First-principles data

[PET-OMAD-S (machine-learned potential)] Al2Ga3N4P (R3m), +0.5% (10-10) biaxial strain: lowest zone-centre optic mode frequency (negative when imaginary) = 71.09 cm-1
[HSE06+D3(BJ)] At6H3LaSc2 (Cm): calculated minimum direct band gap = 2.936 eV, polycrystalline shear modulus in the Voigt-Reuss-Hill approximation = 18.68 GPa, VRH Young's modulus = 47.29 GPa, Hill-averaged Poisson ratio = 0.265
[PET-OMat-S (machine-learned potential)] Mg3SSe2 (Immm), -2% (001) biaxial strain: orientation-averaged phonon thermal conductivity at 300 K = 6.801 W/mK, average lattice thermal conductivity of the isotopically pure crystal at 300 K = 6.935 W/mK
[HSE06 hybrid DFT] AgAuIn4 (P4/mmm): N(E) within ~0.2 eV of E_F = 0.325 states/eV per atom